Calculated properties

| Crystal | Space group | Method | Mean atomic volume [Å3/atom] |
|---|---|---|---|
| Al2Sr | P4/nmm, No. 129 | r2SCAN | 26 |
| BiTlLiK | R3m, No. 160 | r²SCAN+rVV10 | 33 |
| InCu2Pd8 | C2/m, No. 12 | r2SCAN | 15 |
| TiPt6Al | P4/mmm | r2SCAN | 15 |